compound & symmetry & theory & formation enthalpy [eV atom⁻¹] & experiment \\
\hline
ordered Sn$_{0.5}$Ge$_{0.5}$O$_2$ & Cmmm & r²SCAN & -1.8 & - \\
InP$_2$N$_4$ & P-62m & HSE06 & -0.4 & - \\
Ba$_2$C$_3$ & I-43d & r²SCAN & -0.1 & - \\
ScAsS & P3m1 & r²SCAN & -1.5 & - \\
Y$_2$O$_3$ & R-3c & HSE06 & -3.7 & Y2O3 (Ia-3): formation enthalpy -1906.7 kJ/mol \\
Co$_8$Pt & P-31m & r²SCAN & 0.0 & - \\
MgSn$_2$S$_4$ & Fd-3m & r²SCAN+rVV10 & -0.7 & - \\
Y6Al2BC & Fm-3m & r²SCAN & -0.4 & - \\